Simulation summary

r2SCAN meta-GGA gives interstitial Na in FeSi-type RuSi in P213 (remark: the guest may have taken a host atom's site; this charge state isn't settled) a d_NN(Na–Si) at q = -1 of 2.35 Å.
HSE06 hybrid DFT gives Na on C's site in 4H-SiC in P63mc (on the 2b site with 4 Si neighbours at a mean 1.88 Å) a d_NN(Na–Si) at q = +3 of 2.27 Å, a Na displacement from the ideal lattice site, charge state +3 of 1.27 Å, a d_NN(Na–Si) at q = +2 of 2.29 Å, a Na displacement from the ideal lattice site, charge state +2 of 1.23 Å, a d_NN(Na–Si) at q = +1 of 2.33 Å and a Na displacement from the ideal lattice site, charge state +1 of 0.94 Å.
HSE06 hybrid DFT gives a sodium-for-germanium substitution in GeSi3 in P-4m2 (ordered phase of the alloy) (remark: this charge state isn't settled) a d_NN(Na–Si) at q = -2 of 2.74 Å and a Na displacement from the ideal lattice site, charge state -2 of 1.01 Å.